non-SCC DFTB (tight binding) predicts that silicon dioxide (P6222) (+1.5% biaxial strain in the (10-10) plane) has an energy relative to the unstrained cell of 3.935 meV/atom and a mean in-plane stress, positive in tension of 3.226 GPa.
GGA-PBEsol gives bismuth aluminum sulfide (BiAlS3) (R3c) a calculated band gap of 1.32 eV.
GGA-PBE gives sodium platinum hydride (Na2PtH4) (I4/mmm) a hole mass (harmonic mean over directions) of 2.181 m_e.
GGA-PBE predicts that T′-Pr2CuO4 (I4/mmm) (at 7.5 GPa) has a lattice constant a of 3.916 Å, a lattice constant c of 11.65 Å, a density of 7.611 g/cm³, a mean distance to the nearest neighbour of 2.161 Å, a shortest distance from Pr to its first shell of neighbours of 2.313 Å and a longest distance from Pr to its first shell of neighbours of 2.581 Å. Experiment gives Pr2CuO4 (T', I4/mmm) at ambient pressure a = 3.948 Å (single crystal).